DFT results

cubic PTO (Pm3̄m, #221), V_O⁰, O-rich limit / r²SCAN / formation energy E_f: 4.31 eV
aragonite-type lanthanum borate, V_O⁰, O-rich limit / r²SCAN / formation energy E_f: 6.38 eV
CaRh₂B₂ (Fddd, #70), V_Ca⁰, Ca-rich limit / r²SCAN / formation energy E_f: 3.45 eV
Rb₅LaBi₄Te₁₀ (C2/m, #12), V_Te⁰, Te-rich limit / r2SCAN+rVV10 / formation energy E_f: 2.38 eV